Calculated properties

When the (001) surface of PoSe3 (Im-3m) (17.6 Å film) is calculated with PET-MAD-S 1.6 (machine-learned potential), the γ_surf is 0.04 J m⁻².

When the (0001) facet of C40 niobium digermanide (thickness t = 6.8 Å) is calculated with r²SCAN, the γ_surf is 1.92 J m⁻².

We ran HSE on the (100) facet of tetragonal SrGaAlSe4 (P4/nbm, #125) (thickness t = 7.7 Å) and found that its γ_surf is 0.19 J m⁻².

We ran GGA-PBEsol on the (010) facet of monoclinic Cs2Ge3Te5 (C2/m, #12) (thickness t = 8.7 Å) and found that its γ_surf is 0.23 J m⁻².

We ran HSE on the (100) surface of KAg2VO4 (I-42m) (8.7 Å film) and found that its γ_surf is 0.33 J m⁻².

We ran GGA-PBEsol on the (0001) surface of MgSnP (R-3m) (9.1 Å film) and found that its γ_surf is 0.33 J m⁻².

We ran SevenNet-l3i5 (machine-learned potential) on the (110) facet of monoclinic MnCo4Pd (P2/m, #10) (thickness t = 6.6 Å) and found that its γ_surf is 1.80 J m⁻².

We ran GGA-PBEsol on the (100) facet of orthorhombic ordered CdS0.5Se0.5 (Pmmn, #59) (thickness t = 5.8 Å) and found that its γ_surf is 0.76 J m⁻².

We ran r²SCAN on the (100) facet of tetragonal V8N (P4_2/mnm, #136) (thickness t = 12.9 Å) and found that its γ_surf is 2.94 J m⁻².

When the (10-10) surface of Ti5V7 (P-3m1) (4.3 Å film) is calculated with GGA-PBEsol, the γ_surf is 2.24 J m⁻².

We ran GGA-PBEsol on the (0001) surface of CdO (P63/mmc) (7.1 Å film) and found that its γ_surf is 0.56 J m⁻². In the lab, CdO (Fm-3m) shows a mean surface energy of 0.5 J/m² (rough surface enthalpy from heat of dissolution of powder, heat of solution calorimetry).

When the (110) facet of tetragonal Y4AgAl3 (P4/mmm, #123) (thickness t = 5.0 Å) is calculated with GGA-PBEsol, the γ_surf is 1.17 J m⁻².

We ran r²SCAN on the (010) facet of monoclinic LaSbP2 (Cm, #8) (thickness t = 15.9 Å) (remark: doubtful: the cells may differ in a second way, such as a distortion that only some of them made, so their differences needn't come from the stated change) and found that its γ_surf is 0.82 J m⁻².

We ran LDA on the (0001) facet of hexagonal Ga3Bi (P6_3/mmc, #194) (thickness t = 6.9 Å) (remark: doubtful: it includes the strain energy of another functional's geometry) and found that its γ_surf is 0.56 J m⁻².

We ran HSEsol on the (100) facet of tetragonal Hf2ZrNbN4 (I-4m2, #119) (thickness t = 4.5 Å) (remark: doubtful: it includes the strain energy of another functional's geometry) and found that its γ_surf is 1.65 J m⁻².

We ran GGA-PBEsol on the (110) facet of cubic LaPt (Fm-3m, #225) (thickness t = 16.8 Å) and found that its γ_surf is 1.13 J m⁻².

We ran GGA-PBEsol on the (100) facet of monoclinic Zr2Ti4MoN7 (C2/m, #12) (thickness t = 9.6 Å) and found that its γ_surf is 2.17 J m⁻².

When the (110) surface of Ce2Ru2Al (Cmce) (10.1 Å film) is calculated with MACE-MPA-0 (machine-learned potential) (remark: doubtful: the cells may differ in a second way, such as a distortion that only some of them made, so their differences needn't come from the stated change), the γ_surf is 1.19 J m⁻².

We ran r²SCAN on the (100) facet of tetragonal HfTi2Al2 (P4/mbm, #127) (thickness t = 3.7 Å) and found that its γ_surf is 2.13 J m⁻².

We ran mBEEF on the (110) facet of tetragonal TiV2Cr (P4/mmm, #123) (thickness t = 8.3 Å) (remark: doubtful: it includes the strain energy of another functional's geometry) and found that its γ_surf is 2.23 J m⁻².

We ran GGA-PBEsol on the (001) facet of orthorhombic CaCu2In (Pmma, #51) (thickness t = 7.2 Å) and found that its γ_surf is 0.74 J m⁻².

When the (100) facet of tetragonal YCo2BGe (I4mm, #107) (thickness t = 3.7 Å) is calculated with HSE12 (remark: doubtful: it includes the strain energy of another functional's geometry), the γ_surf is 2.32 J m⁻².

We ran r²SCAN on the (110) surface of Au5Zn4Al (P4/mmm) (4.5 Å film) and found that its γ_surf is 0.78 J m⁻².

When the (010) facet of orthorhombic CrMoAs2 (Pmc2_1, #26) (thickness t = 12.5 Å) is calculated with HSEsol (remark: doubtful: it includes the strain energy of another functional's geometry), the γ_surf is 2.59 J m⁻².